Simulation summary

## fluorinated monoclinic HfO2(-111), with 18.3 F per nm², reaction Hf* + 4 F* + CH4(g) → Hf vacancy + HfF3(CH3)(g) + HF(g) at a top Hf atom (originally bonded to already come out onto the surface, 6.3 Å from its site, and has 6 F), in a rebuilt form of the surface, 1.31 nm² cell
HSE06-D3(BJ)//r2SCAN+rVV10 results
remark: r2SCAN+rVV10 missed its lab check on which materials etch; the surface has many rebuilt forms, and lower ones may exist; the surface is metastable, as it has a lower form
energy of the overall reaction per atom removed: 4.79 eV

## the gas-phase reaction AlI3 + H2O → AlI2(OH) + HI
ωB97M(2)//PBE0-D3(BJ) results
remark: not checked against measurements; the saddle lies below the separated products; the reactants first form a complex; the barrier from the reactants' complex may be much higher
one-step barrier height in enthalpy at 298 K with respect to the free reactants: -1.6 kJ/mol

## methylated amorphous SiO2 (a model of SiOCH), with 2.8 Si-CH3 and 1.4 OH per nm², reaction OH* + nPrCOOH → C4H7O2* + H2O (nPrCOOH = butanoic acid), 1.45 nm² cell, gas at 10 Pa
transition-state theory on ωB97M-V//r2SCAN+rVV10 results
remark: r2SCAN+rVV10 missed its lab check on sticking probabilities; one patch of a glass that a learned potential made; the slab may have a lower form
activation energy for reaction out of the adsorbed state from the Arrhenius equation at 250 °C: 0.82 eV
log10 of the forward rate constant from the adsorbed state (s⁻¹) at 250 °C: 4.2
log10 of the back-reaction rate constant in s⁻¹ at 250 °C: 7.5
log10 γ (γ = reaction probability per collision) at 250 °C: -5.4

## elementary step SiBr$_{2}$Cl$_{2}$* + * → SiBr$_{2}$Cl* + Cl* on tetragonal MoSi$_{2}$(112) with Si termination
r2SCAN+rVV10//rev-vdW-DF2 results
remark: not checked against measurements
reaction energy with each species adsorbed separately: -1.60 eV

## rock-salt TiN (Fm-3m), Zn migration by the vacancy mechanism, path: the lowest for long-range travel, on Ti's site, paired with a vacancy of Ti
DFT (PBEsol) results
remark: a rival form or path lies close; not checked against measurements
volume of migration, defined as +∂E$_{m}$/∂p: 6.5 Å³
minimum ∂E$_{m}$/∂ε$_{biax}$ over orientations, (001) plane, tensile strain positive: -240 meV/%
highest slope of migration energy vs. tensile biaxial strain in the (001) plane among hop orientations: -172 meV/%
min. dE_m/dε over orientations (uniaxial stress ∥ [100], tensile ε > 0): -100 meV/%
maximum strain derivative of the migration barrier over orientations, uniaxial stress along [100] (tensile strain positive): -43 meV/%

## amorphous In-Ga-Zn oxide (In:Ga:Zn = 2:1:2), O atom (bonded to 1 Ga and 3 Zn; 2.94 Å from the defect) at interstitial H (charge -1; as H on metal; nearest metals Zn at 1.5 Å, Zn at 1.9 Å, Zn at 2.3 Å, In at 2.7 Å and Zn at 3.3 Å)
HSE06 on r2SCAN geometries results
remark: such values missed their lab check; a learned potential made the glass; usually not the lowest form at this charge; includes a lasting rearrangement of the glass
NQCC C_Q for ¹⁷O: -2.81 MHz

## WF$_{6}$ adsorbate on hydroxylated hexagonal wurtzite ZnO(10$\bar{1}$0) with surface densities of 3.0 nm⁻² terminal OH, 3.0 nm⁻² bridging OH and 3.0 nm⁻² H$_{2}$O, molecular adsorption, coverage 0.75 nm⁻²
ωB97M-V//r2SCAN+rVV10 results
remark: not checked against measurements; a bond of the surface opens
E$_{ad}$ (negative values indicate attraction to the surface): -1.89 eV

## Ca6Cu2Sn7 (C2/m), r2SCAN structure, axes b < c < a
HSE06 + Boltzmann transport with a constant mean free path results
remark: not checked against measurements
three-axis-averaged transverse orbital Δρ/ρ(0) at Bℓ = 100 T nm (ℓ the mean free path): 3.4 %
three-axis-averaged transverse orbital Δρ/ρ(0) at Bℓ = 1000 T nm (ℓ the mean free path): 80 %
relative resistivity change from orbital motion in a longitudinal magnetic field, averaged over three axes at Bℓ = 100 T nm: 1.8 %
relative resistivity change from orbital motion in a longitudinal magnetic field, averaged over three axes at Bℓ = 1000 T nm: 23 %

## O interstitial in a metal–insulator–metal stack of amorphous ZrO$_{2}$ with Pt(111) electrodes, interface 1, 1.1 Å from the electrode's surface plane, 9.9×10¹³ /cm²
LAK results
remark: one site in one model; run without spin; not checked against measurements
formation energy with the electron reservoir at the electrode Fermi level and O$_{2}$ molecules as the atomic reservoir: -1.34 eV

## aqueous cleavage of the Si-C bond of Si(OH)2-CH2 in the ring Si(OH)2CH2(SiH2CH2)2 (a cluster model of SiC or SiCO) by F⁻, plus 3 explicit H2O, etchant conc. 1 M, proceeding associatively
ωB97M-V/C-PCM//B3LYP-D4 results
remark: this method missed its lab check; the change with temperature is unreliable
log10 of the per-bond transition state theory rate in s⁻¹ at 80 °C in 1 M etchant: -9.0

## amorphous SiOC (9 at.% C, no H, modeled as Si$_{42}$C$_{10}$O$_{64}$), reaction Si-C + NH3 → Si-NH2 + H-C of one molecule with one Si-C bond, scission of one typical 1.89 Å bond, first shell of attacked Si: 2 O + 2 C, of departing C: 4 Si, Si–C–Si angles involving this bond 84°, 103° and 112°
transition-state theory on r2SCAN+rVV10 results
remark: not checked against measurements; the glass is a bond-switching model; other bonds change too; may be several orders of magnitude too high; includes the molecule's move from another atom, where it may react more easily; no tunnelling or back reaction
log10 rate coefficient (s⁻¹, molecule already at the bond, 25 °C): -35.8

## H-terminated Si(110) (one H per surface Si atom), etch step (*Si)(*SiH)SiF2 + HCl(g) → (*Si)SiClF2 + *SiH2 (HCl breaking the Si-Si chain bond; once the site has reacted with 1 HF), 1.25 nm² surface cell
r2SCAN+rVV10 results
remark: its k-points omit Γ, so the gap may be too wide
energy of the highest occupied state of the initial slab, referenced to vacuum: -5.50 eV
E$_{LUMO}$ − E$_{vac}$ of the slab before reaction: -3.45 eV

## cubic Mo (No. 229), Re on Mo's site at the top of the slip by 1/2[1-11] on (110)
RPBE on r2SCAN geometries results
remark: not checked against measurements
segregation energy at the site closest to the fault plane (negative = bound): -0.117 eV

## pseudomorphic Ir on V(110)
DFT (PBEsol) results
remark: the same calculation in r2SCAN+rVV10 missed its lab check on wetting
energy change per atom on transferring metal from its unstrained bulk to monolayer 1 (negative when it wets): -0.56 eV
ΔE$_{f}$ (ML 2) per atom vs. unstrained bulk metal: 0.65 eV
ΔE$_{f}$ (ML 3) per atom vs. unstrained bulk metal: 0.46 eV
change in surface free energy from the first ML at 0 K, with the metal chemical potential set to the bulk metal: -1.44 J m⁻²
E$_{b}$(1 ML) = (E$_{slab}$ + N E$_{atom}$ − E$_{ML}$/slab)/N: 8.93 eV
ΔE$_{bury}$ per atom (first ML beneath one substrate layer): 0.39 eV

## P substituting for Ni at the Σ5 (210)[001] symmetric tilt grain boundary in CsCl-type NiAl, 1.36 solute atoms per nm²
r2SCAN + Landauer transport results
remark: this method missed its lab check on pure metals' clean boundaries; may not be converged
additional specific resistance due to the solute: 0.209 fΩ m²
specific resistance (resistance × area): 1.03 fΩ m²
mean electron reflectivity: 51.1 %
ballistic Landauer conductance per unit area: 0.4978 ×10¹⁵ S/m²

## beta-Ga$_{2}$O$_{3}$ (No. 12), H–C complex (H$_\text{i}$–C$_\text{O}$), charge +3, at a 3-fold site of O, C1 but nearly Cs symmetry, local vibrational mode: the 2nd highest of 5, a bend or wag of H across its bond to C
HSE06 at r2SCAN's lattice results
harmonic vibrational wavenumber: 1370 1/cm

## amorphous Si3N4 with 4.3 NH2 and 4.3 NH per nm², (cyclopentadienyl)tris(dimethylamido)hafnium adsorbed on a full inhibitor layer of hexafluoroacetylacetone (enol) (bound by Hhfac + NH2* → C5HO2F6* + NH3; 1.7 per nm²), less one molecule per cell,, 1.16 nm² cell
transition-state theory on rev-vdW-DF2//r2SCAN+rVV10 results
remark: not checked against measurements; one patch of a glass that a learned potential made; the slab has a lower form; with estimated vibrations
activation energy of non-dissociative desorption at 250 °C (Arrhenius): 0.85 eV
150 °C rate constant for desorption as the intact molecule, as log10(k/s⁻¹): 8.9
250 °C rate constant for desorption as the intact molecule, as log10(k/s⁻¹): 10.9
350 °C rate constant for desorption as the intact molecule, as log10(k/s⁻¹): 12.2

## cubic BN (No. 216), Cu in an interstitial position, charge state +1, free-carrier scattering neglected
r2SCAN + T-matrix and Boltzmann transport results
remark: this method missed its lab check on dopants that give free carriers; the defect's scattering is probably a little low; may not be converged in the phonon mesh
threshold defect concentration (10% decrease in lattice thermal conductivity κ$_{lat}$, 300 K): 2.5e+18 cm^-3
threshold defect concentration (50% decrease in lattice thermal conductivity κ$_{lat}$, 300 K): 3.4e+19 cm^-3

## the gas-phase ion-pair formation e⁻ + RhBr(CO) → Rh(CO)⁺ + Br⁻ + e⁻
CCSD(T)//ωB97X-D3(BJ) results
remark: not checked against measurements
E$_{th}$ (thermochemical, 0 K): 7.36 eV

## wurtzite GaN doped with 33.3% In on the cation sites, (0001) film, equibiaxial strain +3%, one SQS realization (Ga$_{32}$In$_{16}$N$_{48}$), lowest unconstrained path found for polarization switching in 48 f.u.
HSE06 on r2SCAN+rVV10 geometries results
remark: not checked against measurements
activation barrier for ferroelectric switching: 89.2 meV per formula unit

## gas-phase DEA reaction InHI + e⁻ → InI⁻ + H
CCSD(T)//ωB97X-D3(BJ) results
remark: not checked against measurements
E$_{th}$ (thermochemical, 0 K): 0.15 eV

## gas-phase ion-pair formation e⁻ + SiMe3(StBu) → SiMe2(StBu)⁺ + CH3⁻ + e⁻
B2GP-PLYP-D3(BJ)//ωB97X-D3(BJ) results
remark: not checked against measurements
E$_{th}$ (thermochemical, 0 K): 9.55 eV

## the aqueous equilibrium [WO2(C3H2O4)(OH)(H2O)]⁻ ⇌ [WO2(C3H2O4)(OH)2]²⁻ + H⁺, ligand, in any protonation state: malonate
r2SCAN-D4/SMD//B3LYP-D4 with 12 explicit outer waters results
remark: the same calculation in ωB97M-V/SMD missed its lab check; the method's mean absolute error on like measurements is 2.6 log units
pKa value at 25 °C: 2.4

## gaseous RuCl2
PBE0-D3(BJ) results
remark: spin-orbit coupling is treated only roughly
Ru-Cl bond length (central atom to ligand): 2.234 Å
IAO atomic charge at the Ru center: 0.93 e
net atomic charge of the central ruthenium atom by Bader partitioning: 1.05 e